We ran DFT (r2SCAN) on monoclinic Rh$_3$Ge$_5$ (space group P2$_1$/c) and found that its bulk modulus B is 138 GPa.

When hexagonal HfTaPt$_6$ (space group P6$_3$/mmc) is calculated with DFT (r2SCAN), the volume per atom is 15.8 Å³ per atom.

When tetragonal Zr$_4$FeCo (space group I422) is calculated with DFT (r2SCAN), the theoretical energy band gap is 0.00 eV.

When tetragonal Ta$_3$Mn$_2$ (space group I4/mmm) (double counting: fixed, bands: r2scan, kelvin: 600) is calculated with r2SCAN+DMFT at 600 K with a fixed double counting, the sensitivity of the electrical resistivity to a factor-of-ten decrease in the assumed scattering rate is 89 %.